Calculated properties

Compound  Space group  Case  Theory  Remark  Result  measured
D022 titanium trialuminide  -  -  CHGNet 0.3.0 (machine-learned potential)  -  G_VRH 23.06 GPa; E_Hill 63.43 GPa; c11 98.36 GPa; c12 75.51 GPa; c13 70.66 GPa; c33 139.4 GPa  shear modulus 93 GPa (tI8, polycrystal, average of single-crystal constants), Young's modulus 215 GPa, C11 217.7 GPa (tetragonal, single crystal), C12 57.7 GPa (tetragonal, single crystal), C13 45.5 GPa (tetragonal, single crystal), C33 217.5 GPa (tetragonal, single crystal)
tetragonal Cu1 In3 Lu4  P4/mmm  under biaxial strain of +2.4% in the (001) plane  DFT (PBEsol)  doubtful  density of states within about 0.2 eV of the Fermi energy 0.671 states/eV per atom; E_strained − E_unstrained 5.748 meV/atom  -
C10H10Br6IN2P  C2/m  -  r2SCAN+D4  doubtful  direction-averaged hole mass m_h (harmonic mean) 1.405 m_e  -
Ni2MnSb  Pm-3m  -  DFT (PBEsol)  -  theoretical density 8.843 g/cm3; average nearest-neighbor distance 2.522 Å; a-axis lattice constant 6.045 Å  -
tetragonal Li1 Na2 Sb1 Se4  I-4  -  r2SCAN meta-GGA  -  electron effective mass m* 0.81 m_e  -
monoclinic Bi1 K5 O5  C2/m  -  mBJ  -  computed E_g (direct) 2.490 eV  -
triclinic Al1 P1 S2 Se2  P1  -  PET-OMat-S (machine-learned potential)  -  G_VRH 12.30 GPa; E_Hill 30.05 GPa; ν_VRH 0.222; polycrystalline longitudinal elastic wave velocity v_l 3.388 km/s; transverse acoustic velocity v_T in polycrystalline form 2.026 km/s; Debye temperature from elastic wave velocities 225.7 K  -
tetragonal Ba1 O2 Pb1  P4/mmm  -  r2SCAN meta-GGA  -  direction-averaged hole mass m_h (harmonic mean) 0.206 m_e; G_VRH 39.73 GPa; E_Hill 103.3 GPa; c11 133.0 GPa; c12 68.89 GPa  -
Pt5Au  Cmmm  -  DFT (PBEsol)  -  atomic volume 15.4 Å³ per atom  -
chloranil (C6Cl4O2)  -  at 1.5 gigapascals  SevenNet-l3i5+D3(BJ) (machine-learned potential)  -  lowest Γ-point phonon frequency excluding acoustic modes (imaginary reported as negative) 25.79 cm⁻¹  -
monoclinic Al2 As2 Ga1 In1 P2  Cm  -  DFT-LDA  -  computed band gap E_g 0.77 eV  -
tetragonal Mn1 Rh4 Ti5  P4/mmm  -  DFT (PBEsol)  -  E_f -0.70 eV/atom  -